Simulation summary

When a H interstitial neighboring a vacant Ga site in wurtzite GaN (net spin 1 μB at charge +1 and 2 μB at charge 0) is calculated with HISS (remark: the spin is unsure; may be a broken-symmetry spin state; such barriers missed their lab check, and real ones can be far lower), the classical hole-capture energy barrier from the crossing of the configuration-coordinate curves, initial charge 0 is 0.06 eV and the Marcus-theory energy barrier to hole capture, initial charge 0 is 0.07 eV.
When Re incorporated on the Si sublattice in β-Si₃N₄ (net spin 1 μB at charge +2 and 2 μB at charge +1) is calculated with r²SCAN (remark: such barriers missed their lab check, and real ones can be far lower), the classical hole-capture energy barrier from the crossing of the configuration-coordinate curves, initial charge +1 is 0.05 eV and the Marcus-theory energy barrier to hole capture, initial charge +1 is 0.05 eV.
We ran r²SCAN on a Co interstitial in monoclinic HfO₂ (No. 14) (net spin 2 μB at charge +3 and 1 μB at charge +2) (remark: the host also self-traps holes; such barriers missed their lab check, and real ones can be far lower) and found that its classical hole-capture energy barrier from the crossing of the configuration-coordinate curves, initial charge +2 is 0.01 eV and its Marcus-theory energy barrier to hole capture, initial charge +2 is 0.01 eV.
When an Ag interstitial in low quartz (SiO₂) (net spin 1 μB at charge 0 and 0 μB at charge -1, in a metastable form at charge -1) is calculated with HSE06 (remark: one charge is never the lowest (negative U); such barriers missed their lab check, and real ones can be far lower), the classical barrier for electron capture at charge state 0 (configuration-coordinate diagram) is 0.06 eV and the Marcus barrier for electron capture in charge state 0 is 0.06 eV.
We ran HISS on Fe incorporated on the In sublattice in bixbyite In₂O₃ (on the In site with 6 O neighbours at a mean 2.18 Å, net spin 3 μB at charge +2 and 4 μB at charge +1, in a metastable form at charge +1) (remark: a lower electronic state was found; the host also self-traps holes; such barriers missed their lab check, and real ones can be far lower) and found that its classical hole-capture energy barrier from the crossing of the configuration-coordinate curves, initial charge +1 is 0.05 eV and its Marcus-theory energy barrier to hole capture, initial charge +1 is 0.07 eV.
When a vacant C site neighboring a vacant C site in 4H-SiC (on the quasi-cubic site of C and the quasi-cubic site of C, net spin 0 μB at charge 0 and 1 μB at charge -1) is calculated with r²SCAN (remark: from an extrapolated curve; such barriers missed their lab check, and real ones can be far lower), the classical barrier for electron capture at charge state 0 (configuration-coordinate diagram) is 0.06 eV.
We ran r²SCAN on a vacant In site in InGaZnO₄ (No. 10) (with its cations ordered, on the In site with 6 O neighbours at a mean 2.19 Å, net spin 2 μB at charge -1 and 1 μB at charge -2) (remark: one charge is never the lowest (negative U); from an extrapolated curve; such barriers missed their lab check, and real ones can be far lower) and found that its classical barrier for electron capture at charge state -1 (configuration-coordinate diagram) is 0.44 eV, its Marcus barrier for electron capture in charge state -1 is 0.69 eV, its classical hole-capture energy barrier from the crossing of the configuration-coordinate curves, initial charge -2 is 0.01 eV and its Marcus-theory energy barrier to hole capture, initial charge -2 is 0.00 eV.
We ran DD-r2SCAN on Ni on a lattice site in diamond cubic Si (No. 227) (net spin 0 μB at charge 0 and 1 μB at charge -1) (remark: the spin is unsure; the carrier changes its orbital on the way; from an extrapolated curve; such barriers missed their lab check, and real ones can be far lower) and found that its classical barrier for electron capture at charge state 0 (configuration-coordinate diagram) is 0.31 eV.
We ran r²SCAN on a vacant O site neighboring a vacant O site in β-Ga₂O₃ (No. 12) (on the O site with 3 Ga neighbours at a mean 1.91 Å and the O site with 3 Ga neighbours at a mean 1.87 Å, net spin 1 μB at charge +1 and 0 μB at charge 0, in a metastable form at charge 0) (remark: one charge is never the lowest (negative U); the host also self-traps holes; such barriers missed their lab check, and real ones can be far lower) and found that its classical hole-capture energy barrier from the crossing of the configuration-coordinate curves, initial charge 0 is 0.54 eV and its Marcus-theory energy barrier to hole capture, initial charge 0 is 0.40 eV.